Calculated properties

Q: What does r2SCAN give for GaPd<sub>14</sub>Si (P4/mmm)?
A: The D<sub>calc</sub> is 11.25 g/cm^3, the E<sub>hull</sub> (compound itself excluded from the hull) is 54 meV per atom, the crystal binding energy relative to isolated atoms is 4.29 eV/atom and the Fermi-level density of states is 0.85 per eV per atom.

Task: estimate the isotropic Eliashberg theory in r2SCAN result for Al<sub>2</sub>Ru<sub>2</sub>LaB (P4/mmm).
Answer: T<sub>c</sub> from the isotropic Eliashberg equations using r2SCAN with any SOC correction applied 0.0 K

Q: What does r2SCANh give for V<sub>2</sub>Sr<sub>3</sub>O<sub>8</sub> (R-3m)?
A: The optical permittivity ε<sub>opt</sub> is 3.48, the minimum optical phonon frequency at q = 0 is -64 1/cm and the ω<sub>max</sub>(Γ) with LO–TO splitting is 991 1/cm.

Task: estimate the r2SCAN result for Li2Cu7Ga3 (I4/mmm).
Answer: net magnetic moment μ 0.0 μB per atom

Q: What does G0W0 with the Bethe-Salpeter equation (from r2SCAN) give for BaHgO2 (R-3m)?
A: The calculated optical band gap (G0W0-BSE) is 3.65 eV, the G0W0-BSE energy of the first direct exciton is 3.73 eV and the calculated exciton binding energy included in the optical gap is 0.97 eV.

Task: estimate the strained cells' stresses (r2SCAN+rVV10) result for SiTeS (P-1) (temperature: 600, bands: hse06, carriers: electrons, doping: 19).
Answer: longitudinal elastic stiffness given to AMSET 26 GPa

Q: What does r2SCAN give for InAgLi<sub>2</sub> (F-43m)?
A: The minimum plasma frequency over polarization directions is 7.53 eV, the median-to-maximum ratio of the plasma frequencies along the three principal axes is 1, the planar-surface α<sub>s</sub> is 16 %, the T<sub>vis</sub> (daylight, 10 nm thick film) is 67 %, the localized surface plasmon resonance quality factor −ε<sub>1</sub>/ε<sub>2</sub> at 350 nm is 0.00 and the reflectance R at λ = 350 nm is 37 %.

Task: estimate the r2SCAN result for stannite SnFeCu<sub>2</sub>Te<sub>4</sub>.
Answer: D<sub>calc</sub> 5.92 g/cm^3, E<sub>hull</sub> (compound itself excluded from the hull) 38 meV per atom and crystal binding energy relative to isolated atoms 3.24 eV/atom

Task: estimate the r2SCAN result for InY<sub>2</sub> (P6<sub>3</sub>/mmc).
Answer: compression modulus 57 GPa

Q: What does r2SCAN give for alpha-HgS?
A: The r2SCAN electron-phonon coupling constant λ at a doping of 0.05 holes per atom is 0.185, the r2SCAN ω<sub>ln</sub> for hole doping of 0.05 per atom is 7.7 meV, the r2SCAN-based critical temperature for superconductivity in anisotropic theory under p-type doping of 0.05 holes per atom is 0.0 K and the SC transition temperature (r2SCAN, hole-doped, 0.05 h⁺/atom) is 0.0 K.

Task: estimate the r2SCAN result for MnCaO<sub>2</sub> (R-3m).
Answer: E<sub>f</sub> -2.5 eV/atom

Q: What does r2SCAN+rVV10 give for W<sub>4</sub>Ta<sub>5</sub> (110) (I4/mmm)?
A: The surface energy is 3.2 J m-2.

Task: estimate the r2SCAN+rVV10 result for NpNa<sub>2</sub>Se<sub>3</sub> (C2/m) (gap: HSE06, wavelength: 248, thickness: 500).
Answer: calculated E<sub>P</sub> at the smallest direct gap 0.00 eV

Q: What does r2SCAN give for ZnMg<sub>2</sub>Te<sub>3</sub> (Cmc2<sub>1</sub>) (temperature: 300)?
A: The lattice thermal conductivity along [001] at 300 K obtained by solving the BTE with r2SCAN force constants is 10.81 W/m-K.

Q: What does r2SCAN give for ZnSiAsP (102) (I2<sub>1</sub>2<sub>1</sub>2<sub>1</sub>)?
A: The E<sub>vac</sub> − E<sub>VBM</sub> is 5.4 eV.

Q: What does r2SCAN+U give for CrYGeO<sub>5</sub> (Pbam)?
A: The frequency of the lowest-lying optical mode is 108 1/cm.